First-principles data

According to AM05, Ba2PdPH (010) [P21/m] (8.8 Å film) has a calculated energy gap of 1.10 eV.
According to DFT (PBEsol), a neutral Ni-on-Ge antisite (next to 6 Ni and 3 Ta) in TaNiGe [P-62m] (27-atom cell, from the pure elements) has an E_f of 0.19 eV.
At the DFT (PBEsol) level, Sc3NiGa3Ge2 (10-10) [P-62m] (22.9 Å film) shows a WF of 3.55 eV.
At the SCAN level, ZrTi2MoGe2 [P4mm] shows an electronic density of states near the Fermi level (within about 0.4 eV) of 0.625 states/eV per atom.
According to DFT (PBEsol), ThPbI6 [P-31c] has a mean clamped-ion dielectric constant of 5.799 and a directionally averaged long-wavelength refractive index of 2.408.
According to DFT (r2SCAN), the point defect Br_{S} in CsLiFeS2 [Cmme] (1 in 12) has an energy of substitution of 0.59 eV.
At the DFT (r2SCAN) level, the point defect Sb_{Sn} in Ca3ZnAl3Sn2 [P31m] (1 in 12) shows an electronic density of states near the Fermi level (within about 0.4 eV) of 0.320 states/eV per atom.
According to PET-OMat-S (machine-learned potential), VMoSi (10-10) [P-62m] (17.2 Å film) has a surface energy per unit area of 2.40 J m⁻².
At the DFT (r2SCAN) level, the point defect La_{Ca} in Ca2Zn7Al [P-4m2] (1 in 8) shows a lattice parameter a of 4.167 Å, a cell length c of 10.79 Å, an average of the 16 shortest interatomic distances from the doping site of 3.317 Å and a relative variation of the volume per atom of 0.693 %.
At the BEEF-vdW level, FeCo4 [I4/m] (remark: doubtful: it includes the strain energy of another functional's geometry) shows a formation enthalpy of 0.04 eV per atom.
According to SevenNet-0+D3(BJ) (machine-learned potential), the neutral point defect V_{N} in Ca2NH [Fd-3m] (32-atom cell, from the pure elements) has an E_f of 1.86 eV.
At the DFT (r2SCAN) level, SrSnF6 [Fm-3m] shows an electron effective mass of 0.71 m₀.